Nb6MoRu (100) (space group I4/mmm, tetragonal), 9.1 Å slab / DFT (r2SCAN) / WF 4.36 eV
Sr2MgZn (space group P4/mmm), (110) surface, 13.7 Å film / hybrid DFT (HSE06) / WF 2.70 eV
ScRu2CoGa4 (11-20) (space group R-3m, rhombohedral), 4.2 Å slab / hybrid DFT (HSE06) / WF 3.82 eV
CuP2 (001) (space group P21/c, monoclinic), 3.4 Å slab / HSE06+D3(BJ) (remark: doubtful) / WF 5.45 eV
Pt2Pd4In (space group C2/m), (100) surface, 8.6 Å film / DFT (r2SCAN) / WF 4.85 eV
Hf4MoPd3 (110) (space group P4/mmm, tetragonal), 9.2 Å slab / DFT (PBEsol) / WF 4.11 eV
Ba2Ca7 (10-10) (space group P-31m, trigonal), 11.9 Å slab / DFT (LDA) / WF 2.66 eV
NbNi8, (100)-cut slab, approximately 11 Å thick, {110} in cubic notation / HSEsol (remark: doubtful) / WF 4.46 eV
RhSn2, (101)-cut slab, approximately 11 Å thick, with Ga on the outermost Sn sites / MS-PBEl / WF 4.45 eV
CaMgIn (001) (space group Pnma, orthorhombic), 8.7 Å slab / DFT (r2SCAN) / WF 3.15 eV
Al3B2As5 (100) (space group Imm2, orthorhombic), 5.6 Å slab / GAM / WF 5.00 eV
Ta6W5Ru (001) (space group Immm, orthorhombic), 13.6 Å slab / N12 / WF 4.45 eV
ZrAuCu (100) (space group I4mm, tetragonal), 6.8 Å slab / hybrid DFT (HSE06) / WF 3.68 eV
Au5Cu4Ga2 (001) (space group C2/m, monoclinic), 9.6 Å slab / r2SCAN+D4+SOC / WF 4.72 eV
AuInSb (110) (space group F-43m, cubic), 9.4 Å slab / DFT (PBEsol) / WF 4.33 eV
NiGe (001) (space group P4/nmm, tetragonal), 19.2 Å slab / HSEsol+SOC / WF 4.74 eV